α-nickel(II) sulfide [P63/mmc, No. 194] was studied in PBEsol, where its D(E) averaged from about 0.2 eV below to about 0.2 eV above E_F equals 0.632 states/eV per atom, its average band velocity magnitude at E_F equals 3.431 10⁵ m/s, its G_VRH equals 22.39 GPa, its Young's modulus (Voigt–Reuss–Hill average) equals 64.19 GPa, its elastic stiffness coefficient c11 equals 208.0 GPa and its elastic stiffness coefficient c12 equals 157.0 GPa.
zirconium nitride (ZrN) [P63/mmc, No. 194] was studied in PBE, where its D(E) averaged from about 0.2 eV below to about 0.2 eV above E_F equals 0.275 states/eV per atom.